{"formula": "Cu₄Zn₃Ga₂", "sg": "R3̄m", "xc": "r2SCAN", "calculated density [g/cm3]": 7.99, "signed distance to the hull of all other phases (positive above) [meV per atom]": 23, "cohesive energy (E_coh) [eV atom⁻¹]": 2.95, "D(EF) [per eV per atom]": 0.25}
{"formula": "TiSn₄O₁₀", "sg": "P1̄", "xc": "r2SCAN", "calculated density [g/cm3]": 6.43, "signed distance to the hull of all other phases (positive above) [meV per atom]": 21, "cohesive energy (E_coh) [eV atom⁻¹]": 5.21}
{"formula": "Ge7CF32", "sg": "I-43m", "xc": "optB86b-vdW", "calculated density [g/cm3]": 2.95, "signed distance to the hull of all other phases (positive above) [meV per atom]": 5}
{"formula": "La₃Ni₂Ga₃", "sg": "Cmcm", "xc": "r2SCAN", "calculated density [g/cm3]": 6.97, "signed distance to the hull of all other phases (positive above) [meV per atom]": 63, "cohesive energy (E_coh) [eV atom⁻¹]": 4.27, "D(EF) [per eV per atom]": 0.74}
{"formula": "SrAcRh", "sg": "Pmmn", "xc": "r2SCAN", "calculated density [g/cm3]": 6.28, "signed distance to the hull of all other phases (positive above) [meV per atom]": 20, "cohesive energy (E_coh) [eV atom⁻¹]": 4.06, "D(EF) [per eV per atom]": 0.47}
{"formula": "TmNiGe₂", "sg": "Cmcm", "xc": "r2SCAN", "calculated density [g/cm3]": 9.05, "signed distance to the hull of all other phases (positive above) [meV per atom]": 14, "D(EF) [per eV per atom]": 0.36}
{"formula": "RuW₁₂Mo₁₁O₄₈", "sg": "Cmmm", "xc": "r2SCAN+U", "calculated density [g/cm3]": 8.12}
{"formula": "Li₃CrV₂O₆", "sg": "C2/m", "xc": "r2SCAN+U+rVV10", "calculated density [g/cm3]": 4.26, "signed distance to the hull of all other phases (positive above) [meV per atom]": 7}